Calculated properties

Crystal & System & Theory & Remark & Quadrupole coupling C_Q of ¹¹⁵In [MHz] & Field-gradient asymmetry η \\
\hline
amorphous form of InGaZnO$_{4}$ & In atom (bonded to 5 O at 2.05 to 2.23 Å), defect-free quenched configuration #3 & r²SCAN & such values missed their lab check, which had only other elements; a learned potential made the glass & 306 & 0.42 \\